Simulation summary

formula; space group; theory; remark; E_f [eV per atom]
AlGa2PN2; P3m1; SCAN; doubtful: it includes the strain energy of another functional's geometry; -0.48
In2CCl2; P-3m1; LDA; -; -0.22
K3NaTe4O10; Pm; r2SCAN+D3(BJ); -; -1.32
GaZn2LiSe4; I-42m; optB88-vdW; doubtful: it includes the strain energy of another functional's geometry; -0.83
Cd2ZnMg3Cl6; C2/m; LAK; doubtful: it includes the strain energy of another functional's geometry; -1.52
Rh2SbAsSe2; P2_1; TM; -; -0.57
AuTi4SiN2; P-6m2; LDA; -; -1.45
Rb2SeSO5; P1; r2SCAN+rVV10; -; -1.54